{"formula": "MgZnTe2", "sg": "P-4m2", "xc": "PBE", "remark": "doubtful: it includes the strain energy of another functional's geometry", "mixing enthalpy with respect to F-43m ZnTe and F-43m MgTe [meV/atom]": 16.80}